HfZrO4 (hafnium zirconate) in P21, Pt_{Zr} defect, ordered alloy by DD-RSH-CAM -> nearest-neighbor Pt-O distance (charge state -1) 2.02 Å, off-centre displacement of the Pt atom at charge -1 0.30 Å, nearest-neighbor Pt-O distance (charge state -2) 1.97 Å, off-centre displacement of the Pt atom at charge -2 0.90 Å, nearest-neighbor Pt-O distance (charge state -4) 2.01 Å, off-centre displacement of the Pt atom at charge -4 1.26 Å
tetragonal lead(II) titanate in P4mm, Pt_{i} defect by DD-RSH-CAM (remark: this charge state isn't settled) -> nearest-neighbor Pt-O distance (charge state +4) 2.00 Å, nearest-neighbor Pt-O distance (charge state +2) 2.00 Å